According to r2SCAN + one-dimensional multiphonon theory with HSE06 coupling, a Pd_{Ga} center in zinc blende GaP (F-43m) (overall spin moment 1 μB when the defect charge is -2, 0 μB when it is -3) (remark: such values missed their lab check badly, and real capture can be far faster) has a direct multiphonon-emission cross section for conduction-band electron capture at 300 K, q = -2 of 1.7e-18 cm².
At the optB86b-vdW on r2SCAN geometries level, vacancy-mediated Sc diffusion in RuAl (Pm-3m) (from Sc_Ru plus V_Ru, ground-state pair has Sc moved to the Al sublattice, rich-limit chemical potentials from the elements or vanishing vacancy formation energy, competing compounds neglected) (remark: the same calculation in r2SCAN missed its lab check; an upper bound; diffusion in real samples may be far faster) shows an activation energy for diffusion including vacancy formation in the ruthenium-rich limit of 3.71 eV and an activation energy for diffusion including vacancy formation in the aluminum-rich limit of 2.45 eV.
At the r²SCAN level, NaCl (Fm-3m) (sheared along [11-2] on (111), cell otherwise free to relax) (remark: past the first instability in r2SCAN) shows a lowest phonon frequency on a small supercell's q-grid at shear strain γ = 28% (zone-center acoustic modes omitted, negative for an unstable mode) of -1.61 THz, a lowest phonon frequency on a small supercell's q-grid at shear strain γ = 31.5% (zone-center acoustic modes omitted, negative for an unstable mode) of -2.50 THz and a lowest phonon frequency on a small supercell's q-grid at shear strain γ = 35% (zone-center acoustic modes omitted, negative for an unstable mode) of -3.06 THz.
At the DD-PBE0 on HSE06 geometries level, a Co_{Sn} center in rutile SnO2 (charge +1, spin 1, about C2v symmetry, nucleus: Sn with 6 O at 2.06 to 2.09 Å, 3.15 Å from the atom with the most spin, mean of 2 alike) (remark: the ground state is unsure; the isotropic part lacks core polarization) shows an isotropic ¹¹⁹Sn hyperfine coupling constant A_iso of 19.2 MHz and an axial component b of the tin-119 hyperfine tensor (A∥ = A_iso + 2b) of -0.40 MHz.
According to HSE, Sc on Y's site in cubic Y2O3 (Ia-3) (on the Y site with 6 O neighbours at a mean 2.28 Å, net spin 1 μB at charge +1 and 0 μB at charge 0) has a mass-weighted lattice relaxation ΔQ between the +1 and 0 charge states of 2.67 amu^½ Å and a maximum ionic displacement between the +1 and 0 charge states of 0.19 Å.
According to r2SCAN+rVV10, the reaction N2H4(g) + CH3* → N2H3* + CH4(g) (exchange with a surface group; the molecule's H atom bonds to the surface group's C atom, and the rest of the molecule stays on the surface) at a surface Ga atom on GaN (10-10) surface, otherwise clean (adjacent N-H group, surface supercell of 1.32 nm²) (remark: not checked against measurements) has an adsorption energy before reaction (negative if bound) of -2.18 eV, a reaction energy ΔE, separated reactants → separated products of -0.71 eV, an energy of reaction from isolated reactants to adsorbed products, before any product desorbs of -0.99 eV and a desorption energy of the volatile product of 0.27 eV.
At the HSE06-D3(BJ)//r2SCAN+rVV10 level, the reaction C2H5* + H* → C2H6(g) (recombinative desorption) at two neighbouring top atoms (N-C2H5 and N-H) on H-passivated InN(000-1), except at the reaction site (75% H coverage of the top-layer atoms, lateral cell area 1.30 nm²) (remark: r2SCAN+rVV10 missed its lab check on barriers; a spin crossing wasn't calculated; its electronic state is in doubt) shows an activation barrier of 4.04 eV and a barrier for the back reaction of the adsorbed products of 0.27 eV.
At the r²SCAN level, P on In's site in zinc-blende InP (F-43m) (net spin 0 μB at charge +2 and 1 μB at charge +1) (remark: such barriers missed their lab check, and real ones can be far lower) shows an Eb (Marcus), electron capture, q = +2 of 0.00 eV and an activation barrier for capture of a hole at charge +1, Marcus model of 0.10 eV.
According to PBEsol on HSE06 geometries, Na on Mg's site next to Ti on Mg's site in MgO (Fm-3m) (charge 0, spin 1/2, about Cs symmetry, nucleus: O with 4 Mg at 2.02 to 2.15 Å, 1 Ti at 2.05 Å and 1 Na at 2.23 Å, 2.05 Å from the atom with the most spin) has an isotropic ¹⁷O hyperfine constant A_iso of 2.54 MHz, an axial component of the ¹⁷O hyperfine tensor, (A∥ − A_iso)/2 of -4.43 MHz, an e²qQ/h for ¹⁷O of -1.13 MHz and a local spin population from Voronoi analysis of 0.029 electrons.
At the GGA-PBEsol level, the band of the antisymmetric N-C stretch of CH3 bonded to N (mixed with the rock of CH3 bonded to N; 3 modes per cell) at the reacting site after the step O-H* + Mo(NMe2)4 → O-Mo(NMe2)3* + HNMe2 on (101)-oriented alpha-cristobalite SiO2 with 4.9 Q3 Si-OH surface sites per nm² (cell area 1.6 nm²) (remark: such values missed their lab check in r2SCAN+rVV10; the product may have lower forms) shows an ω_harm (intensity-weighted mean) of 1156 cm⁻¹.
According to r²SCAN, a Ga atom (bonded to 5 O at 1.87 to 2.06 Å) in amorphous InGaZnO_x (In/Ga/Zn molar ratio 1/4/1) (quenched structure 6, no defects) (remark: such values missed their lab check; a learned potential made the glass) has a ⁷¹Ga quadrupole coupling constant (C_Q) of -11.6 MHz and an electric field gradient asymmetry parameter of 0.61.
According to r2SCAN+rVV10, a perovskite cell of 8 CaTiO3 units with co-substitution of 1 Ca by Ba and 1 Ti by Hf (P1, one SQS, σij = 0) (remark: not checked against measurements) has a Ba effective coordination number of 11.6, a greatest distance of any Ba atom from its ideal site of 0.07 Å, an average length of the bonds to titanium of 1.937 Å, a minimum bond length around Ti of 1.812 Å, a Ti effective coordination number of 5.4 and a greatest distance of any Ti atom from its ideal site of 0.21 Å.